When an N atom (in a molecule with no bond to the surface; bonded to 2 H and N; accepting an H bond from O) of intact adsorbed tBuNHNH2 on α-cristobalite SiO2(101) surface with 4.9 single silanol groups per nm² (0.61 nm⁻² coverage) is calculated with r2SCAN+rVV10, the bond length N-H is 1.02 Å, the bond length N-N is 1.43 Å, the hydrogen-bond length from H to its acceptor (accepted from O) is 1.74 Å and the height above the adsorbate-free surface's top heavy atom is 1.2 Å.
When an N atom (bonded to H, C and Si, and to Zr of the surface; donating an H bond to O) of intact adsorbed SiH2(NHtBu)2 on bare, unpassivated (-111) surface of the monoclinic polymorph of ZrO2 (0.75 nm⁻² coverage) is calculated with r2SCAN+rVV10, the bond length N-H is 1.03 Å, the bond length N-C is 1.49 Å, the bond length N-Si is 1.85 Å, the bond length N-Zr (to the surface) is 2.46 Å, the hydrogen-bond length from H to its acceptor (donated to O) is 2.26 Å and the height above the adsorbate-free surface's top heavy atom is 1.2 Å.
When an N atom (in H3N2; bonded to 2 H and N, and to Cu of the surface) of the adsorbed product of the step N2H4 → NHNH2* + H* (N2H4 dissociates at a bond to H) on clean Cu(100) (0.99 nm⁻² coverage) is calculated with r2SCAN+rVV10 (remark: the product may have lower forms), the bond length N-H is 1.02 Å, the bond length N-N is 1.46 Å, the bond length N-Cu (to the surface) is 2.08 Å and the height above the adsorbate-free surface's top heavy atom is 1.9 Å.
We ran RPBE at r2SCAN's lattice on the N–H complex (N(O)–H(i)) in α-SnO (P4/nmm) (net charge 0, C1 with pseudo-Cs symmetry) and found that its bond length N-H (at the defect) is 1.028 Å.
When a surface N atom (bonded to H and 3 Ga; level with the adsorbate-free surface's top heavy atom) beside reacted H2O (split into OH (on Ga) and H (on N)) on clean GaN(10-10) (1.01 nm⁻² coverage) is calculated with r2SCAN+rVV10 (remark: other products may be lower), the bond length N-H is 1.02 Å, the shortest bond length N-Ga is 1.94 Å and the longest bond length N-Ga is 1.95 Å.
We ran r2SCAN+rVV10 on a surface N atom (bonded to H and 3 Ti, and to Al of the adsorbate; donating an H bond to N; 0.2 Å above the adsorbate-free surface's top heavy atom) beside intact adsorbed AlMe2(OiPr) on (111) face of TiN with NH filling all positions of the missing next nitrogen layer (1.08 nm⁻² coverage) (remark: an idealized termination) and found that its bond length N-H is 1.04 Å, its shortest bond length N-Ti is 2.11 Å, its longest bond length N-Ti is 2.25 Å, its bond length N-Al (to the adsorbate) is 1.98 Å and its hydrogen-bond length from H to its acceptor (donated to N) is 2.11 Å.